Calculated properties

## Sc3Ag3Ge2Si (P-62m, No. 189)
r2SCAN meta-GGA results
4p-projected electron count per Ge site in the occupied bands: 3.5
occupied Ge 4p band centre relative to E_F: -2.88 eV
3p-projected electron count per Si site in the occupied bands: 3.6
occupied Si 3p band centre relative to E_F: -3.16 eV

## SrEuHf2O6 (strontium europium hafnium oxide) (Cmmm, No. 65)
r²SCAN shifted to the HSE06 gap results
refractive index extrapolated to infinite wavelength: 2.01
high-frequency dielectric constant: 4.03
real refractive index (589 nm): 2.09
Δn (long-wavelength limit): 0.013
589 nm birefringence: 0.014
E_onset (direct absorption, α = 1/μm): 2.41 eV

## Sc-Pd-Cu compound Sc4Pd5Cu (P4/mmm, No. 123)
r2SCAN meta-GGA results
wavelength at the reflectance minimum: 390 nm
reflectivity at the dip wavelength: 28 %

## Rb3Sb2OCl10 (I4/mmm, No. 139)
r²SCAN+rVV10 results
EFG tensor eigenvalue V_zz for Sb: -4.67 ×10²¹ V/m²
asymmetry parameter η of the Sb EFG tensor: 0.00
magnitude of C_Q(Sb): 61.3 MHz
maximum antimony nuclear quadrupole resonance (NQR) frequency: 18.4 MHz
EFG tensor eigenvalue V_zz for O: 18.3 ×10²¹ V/m²
asymmetry parameter η of the O EFG tensor: 0.00